Calculated properties

Calculations on Tl₃PbBi in I4mm with PBEsol yield a fully quasi-harmonic average linear thermal expansivity at 300 K using the PBEsol functional of 34.5 ppm/K, a PBEsol thermal expansion mode cancellation ratio −α_neg/α_pos at 300 K of 0.0 % and a (∂T/∂P)_S at 300 K from PBEsol of 16.5 K/GPa.

Calculations on RuPd₃Al₄ in Im3̄m with PBEsol yield a fully quasi-harmonic average linear thermal expansivity at 300 K using the PBEsol functional of 12.2 ppm/K and a PBEsol thermal expansion mode cancellation ratio −α_neg/α_pos at 300 K of 0.0 %.

Calculations on HoZn in Pm3̄m with PBEsol, fully quasi-harmonic yield a fully quasi-harmonic average linear thermal expansivity at 300 K using the PBEsol functional of 12.2 ppm/K.

With PBEsol, we obtain for ScPdSn in P6̄2c a fully quasi-harmonic average linear thermal expansivity at 300 K using the PBEsol functional of 12.6 ppm/K and a PBEsol thermal expansion mode cancellation ratio −α_neg/α_pos at 300 K of 0.0 %.

With PBEsol, we obtain for Pa5SnSb3 in P63/mcm a fully quasi-harmonic average linear thermal expansivity at 300 K using the PBEsol functional of 9.1 ppm/K, a PBEsol thermal expansion mode cancellation ratio −α_neg/α_pos at 300 K of 0.0 % and a PBEsol thermal expansion mismatch with 8 × 10⁻⁶/K (average linear coefficient from 300 to 1000 K) of 1.5 ppm/K.

With PBEsol, fully quasi-harmonic, we obtain for CrB-type MoB a fully quasi-harmonic average linear thermal expansivity at 300 K using the PBEsol functional of 5.6 ppm/K.

Calculations on Cu5ZnAl3 in P-62m with PBEsol, fully quasi-harmonic yield a fully quasi-harmonic average linear thermal expansivity at 300 K using the PBEsol functional of 18.3 ppm/K.

Calculations on zinc-blende GaP in F-43m with PBEsol, fully quasi-harmonic yield a fully quasi-harmonic average linear thermal expansivity at 300 K using the PBEsol functional of 5.2 ppm/K. In experiments on it, the linear thermal expansion coefficient is 5.3 10⁻⁶/K (zincblende, single crystal, 300 K, n-type, 1-8e16 cm-3).